First-principles data

According to rev-vdW-DF2, the CH2CHCHCH2 + O → CH2CHCHCH + OH reaction with all species adsorbed on Rh(100) (remark: this method missed its lab check) has an energy barrier measured from the isolated adsorbed reactants of 1.11 eV.